Simulation summary

When Cl replacing Cu at the Σ5 [001](310) symmetrical tilt boundary of fcc Cu (1 Cl per 0.20 nm² of GB, tension ⊥ GB, 0 K, fixed lateral cell, 40-site bicrystal, min. lateral size 3.6 Å, GB–GB distance 12 Å) is calculated with GGA-PBEsol (remark: not checked against measurements; the boundary with Cl rearranged before its highest stress), the change in the ideal tensile strength from the clean boundary's is -37.6 %.
We ran RPBE on bismuth substituted into the Σ9 (221)[1-10] symmetric tilt grain boundary of fcc aluminum (1 Bi per 0.48 nm² of GB, tension ⊥ GB, 0 K, fixed lateral cell, 80-site bicrystal, min. lateral size 5.6 Å, GB–GB distance 14 Å) (remark: not checked against measurements; the boundary with Bi gave way in part first, so it may depend much on the loading steps; the clean boundary rearranged before its highest stress; too small to tell from the scatter between runs) and found that its change in the ideal tensile strength from the clean boundary's is -7.0 %.